We ran r2SCAN on BiGdS₃ in Pnma, no. 62 (remark: the magnetic order is undecided) and found that its magnetic moment is 0.00 μB per atom.
When WZr₃N₆ in Cmc2₁, no. 36 is calculated with r2SCAN, the magnetic moment is 0.00 μB per atom.